Task: estimate the PBEsol result for WAl4 intermetallic (#87).
Answer: DOS near EF (about ±0.2 eV) 0.510 states/eV per atom, direction-averaged Drude plasma frequency 3.381 eV, in-plane Drude plasma frequency 3.347 eV, ωp ∥ c 3.449 eV, direction-averaged ρλ 16.50 10⁻¹⁶ Ω m² and basal-plane ρλ 16.37 10⁻¹⁶ Ω m²

Q: What does GLLB-SC give for cubic boron monophosphide (-1% (110) biaxial strain)?
A: The calculated band gap is 1.64 eV.
In the lab, unstrained BP (F-43m) shows a band gap of 2.0 eV (298 K).

Task: estimate the PBEsol result for Na2InAlSe3S (#1).
Answer: relative permittivity εr (electronic contribution, averaged over directions) 5.029 and n∞ (orientational average) 2.243

Task: estimate the r²SCAN result for FePdCu2 intermetallic (#99).
Answer: lowest zone-center optical phonon frequency (negative if imaginary) 115.5 cm⁻¹

Task: estimate the DD-r²SCANH result for gallium mononitride (+2% (11-20) biaxial strain).
Answer: calculated band gap 3.29 eV
As measured, unstrained GaN (2H, P63mc) has a band gap of 3.4 eV.

Task: estimate the rVV10 result for TiSeHI (#160).
Answer: K0 43 GPa

Task: estimate the HSE03 result for La2Ag2SiZn (#156) (at the lattice parameters of La2Ag2SiSn).
Answer: DOS near EF (about ±0.2 eV) 0.833 states/eV per atom

Q: What does HSE06 give for NaLiS (sodium lithium sulfide) (#216)?
A: The calculated band gap is 4.17 eV.